Simulation summary

## monoclinic Bi2Sb4Se2Te7 (C2/m, No. 12)
PET-OMat-S+D3(BJ) (machine-learned potential) results
bulk modulus K: 36 GPa

## In4AlP2As3 (C2)
PBEsol results
bulk modulus K: 64 GPa